First-principles data

When CdBeSeTe in #156 is calculated with SCAN+rVV10, the formation energy per atom is -0.50 eV per atom.